Computed values

ZnSn4 [Ccce], (001) surface, 9.8 Å film / r²SCAN (remark: doubtful) / density of states within about 0.2 eV of the Fermi level: 0.362 states/eV per atom